Compound  Symmetry  System  Functional  N–host binding energy for a single guest atom [eV]  Relaxation volume of one N interstitial [Å³]  N-induced change in net cell magnetic moment (one atom added) [μ_B]
Hf3TaGa2  Fmm2  interstitial N  r²SCAN  2.34  8.5  0.00